DFT results

Task: estimate the r²SCAN result for ordered Sn0.1875Ge0.75Si0.0625 (space group R3m) (-0.8% biaxial strain in the (0001) plane).
Answer: average volume per atom 24.6 Å3/atom